DFT results

Crystal & System & Theory & Remark & Result \\
\hline
EtI adsorbed on α-cristobalite SiO2(101) with 4.9 single silanols per nm² & coverage 0.61 per nm², intact & RPBE-D3//r²SCAN+rVV10 & the same calculation in r2SCAN+rVV10 missed its lab check & ΔE_ads (negative means binding) -0.47 eV \\
NH2 adsorbed on hydroxylated monoclinic HfO2(-111), with 2.3 terminal OH and 2.3 bridging OH per nm² & coverage 0.76 per nm², intact & RPBE-D3//r²SCAN+rVV10 & not checked against measurements & ΔE_ads (negative means binding) -1.10 eV \\
ClF3 adsorbed on amorphous Al2O3 with 7.2 F per nm² & coverage 0.90 per nm², intact & rev-vdW-DF2//r²SCAN+rVV10 & not checked against measurements; partly dissociated, with a bond stretched by over 18%; one small patch, and a learned potential made the glass; the surface is metastable, as it has a lower form; a bond of the surface opens & ΔE_ads (negative means binding) -1.35 eV \\
NH2 on Si(100)(2×1) with a single OH and a single H on each dimer, the OH groups aligned on one side of the row & coverage 0.85 per nm², intact & RPBE-D3//r²SCAN+rVV10 & not checked against measurements; a self-trapped state could be lower; the gap nearly closes, so it's sensitive to the cell and method; at best metastable, as a reacted form is lower in r2SCAN+rVV10; a bond of the surface opens & ΔE_ads (negative means binding) -1.78 eV \\
F(ads) on Mo(110) predosed with I to 6.2 atoms per nm² & 1.12 nm² cell & RPBE//rev-vdW-DF2 & the same calculation in rev-vdW-DF2 missed its lab check on clean surfaces & binding energy to the surface (negative if bound) -4.25 eV; ΔΔE_ads vs. clean surface (positive = weaker binding) 0.37 eV \\
Ru(cymene)(tmm) adsorbed on Ru(0001) precovered with 7.5 O per nm² & 1.59 nm² cell, cymene: p-cymene, tmm: trimethylenemethane & rev-vdW-DF2 & this method missed its lab check on clean surfaces & binding energy to the surface (negative if bound) -1.58 eV; ΔΔE_ads vs. clean surface (positive = weaker binding) 0.22 eV \\
HF/β-Si3N4(0001) adsorption system with site densities of 6.0 per nm² for OH and 6.0 per nm² for NH & coverage 0.67 per nm², intact & ωB97M-V//r²SCAN+rVV10 & not checked against measurements; the surface is metastable, as it has a lower form & ΔE_ads (negative means binding) -0.50 eV \\